First-principles data

- unsupported (001) nanosheet comprising 6 cationic layers of m-HfO2 (P21/c), 2×1 cell, bare: r²SCAN+rVV10 (remark: not checked against measurements) mean bond length of O bound to 2 cations (at the surface) 2.03 Å, mean Bader charge of O bound to 2 cations (at the surface) -1.28 e, mean bond length of O bound to 3 cations (at the surface) 2.04 Å, mean Bader charge of O bound to 3 cations (at the surface) -1.27 e, mean bond length of O bound to 4 cations (at the surface) 2.23 Å, mean Bader charge of O bound to 4 cations (at the surface) -1.36 e
- self-standing TiO2(001) film of 6 cationic layers derived from the bulk brookite structure, indexed on a 9.2 × 5.4 × 5.1 Å cell, with 2 × (O added as a peroxide) on each face per 50 Å² cell: r²SCAN+rVV10 (remark: not checked against measurements) mean bond length of O bound to 2 cations (at the face with the lower vacuum level) 1.82 Å, mean Bader charge of O bound to 2 cations (at the face with the lower vacuum level) -1.06 e, mean bond length of O bound to 3 cations (at the face with the lower vacuum level) 1.99 Å, mean Bader charge of O bound to 3 cations (at the face with the lower vacuum level) -1.18 e, mean bond length of peroxide O bound to 2 cations (at the face with the lower vacuum level) 2.10 Å, mean Bader charge of peroxide O bound to 2 cations (at the face with the lower vacuum level) -0.60 e
- free-standing (011) slab of polar orthorhombic (Pca21) Hf0.5Zr0.5O2 with 8 cation layers, polar axis c, Hf and Zr in alternate planes, at -3% biaxial strain, with 1 × (OH⁻ added on the positive face and H⁺ added on the negative face) per 35 Å² cell: r²SCAN+rVV10 (remark: not checked against measurements) mean bond length of O bound to 2 cations (at the polarization's positive face) 1.97 Å, mean Bader charge of O bound to 2 cations (at the polarization's positive face) -1.26 e, mean bond length of O bound to 3 cations (at the polarization's positive face) 2.08 Å, mean Bader charge of O bound to 3 cations (at the polarization's positive face) -1.29 e, mean bond length of OH bound to 1 cation (at the polarization's positive face) 1.94 Å, mean Bader charge of OH bound to 1 cation (at the polarization's positive face) -0.64 e
- free-standing (101) slab of polar orthorhombic (Pca21) ZrO2 with 8 cation layers, polar axis c, with 1 × (F⁻ added on the positive face and H⁺ added on the negative face) per 37 Å² cell: r²SCAN+rVV10 (remark: not checked against measurements) mean bond length of O bound to 2 cations (at the polarization's negative face) 1.98 Å, mean Bader charge of O bound to 2 cations (at the polarization's negative face) -1.25 e, mean bond length of O bound to 3 cations (at the polarization's negative face) 2.16 Å, mean Bader charge of O bound to 3 cations (at the polarization's negative face) -1.32 e, mean bond length of OH bound to 2 cations (at the polarization's negative face) 2.25 Å, mean Bader charge of OH bound to 2 cations (at the polarization's negative face) -0.72 e